Calculated properties

transition-state theory on r2SCAN+rVV10 predicts that the reaction O-H* + HfCpCl3 → O-Hf(C5H5)Cl2* + HCl (HfCpCl3 = trichloro(cyclopentadienyl)hafnium) at a full inhibitor layer of butanethiol (bound by BuSH + OH* → C4H9S* + H2O; 3.3 per nm²), less one molecule per cell, on non-crystalline HfO2 with 6.7 surface OH groups per square nanometer (supercell area 1.19 nm², p_gas = 10 Pa) (remark: not checked against measurements; one patch of a glass that a learned potential made; with estimated vibrations) has a log10 k in s⁻¹ for the product desorption step at 250 °C of 12.2 and a log10 of the probability of reaction per gas-surface collision at 250 °C of -0.1.